formula & case & functional & remark & result \\
\hline
reaction of adsorbed cyclo[CCCH$_{2}$CH$_{2}$CCHCH$_{2}$CH] with adsorbed O to adsorbed cyclo[CCCH$_{2}$CH$_{2}$CCCH$_{2}$CH] and OH on Ir(100) & - & r²SCAN+rVV10//rev-vdW-DF2 & the same calculation in rev-vdW-DF2 missed its lab check & activation barrier from the separately adsorbed reactants 1.28 eV \\
MoOCl$_{3}$* + Zn* → MoOCl$_{2}$* + ZnCl* on Mo(110) predosed to 14.3 Zn per nm² & surface cell area 1.12 nm² & rev-vdW-DF2 & this method missed its lab check on clean surfaces' barriers; a lower minimum lies just before the saddle; the top lies below the separated reactants or products & activation barrier from the separately adsorbed reactants -0.04 eV \\
conversion of adsorbed CCHCH$_{2}$CHCCH$_{2}$CH$_{2}$CO and adsorbed oxygen into adsorbed CCHCH$_{2}$CHCCHCH$_{2}$CO and adsorbed OH on Pt(111) & - & RPBE//rev-vdW-DF2 & - & activation barrier from the separately adsorbed reactants 1.55 eV \\
reaction H2* + I* → HI* + H* on Al-terminated D023-ZrAl3(110) & - & optB88-vdW//rev-vdW-DF2 & the same calculation in rev-vdW-DF2 missed its lab check & activation barrier from the separately adsorbed reactants 1.61 eV \\
the reaction Ru(tmm)(CO)3* + O* → Ru(CO)3* + CH2C(CH2)CH2O* on Ru(10-11) & tmm: trimethylenemethane & optB88-vdW//rev-vdW-DF2 & the same calculation in rev-vdW-DF2 missed its lab check; only an estimate, as no saddle converged & activation barrier from the separately adsorbed reactants 1.66 eV \\
reaction H2* + Cl* → HCl* + H* on Si-terminated tetragonal MoSi2(112) precovered with 8.1 Cl per nm² & surface cell area 1.24 nm² & r²SCAN+rVV10//rev-vdW-DF2 & the same calculation in rev-vdW-DF2 missed its lab check on clean surfaces' barriers; the surface itself rearranges; the layer rearranges into a lower form than its reference; the layer has a lower arrangement that the search missed; may include a further rebuilding of the surface & activation barrier from the separately adsorbed reactants 1.23 eV; reverse activation barrier from the separately adsorbed products 1.34 eV \\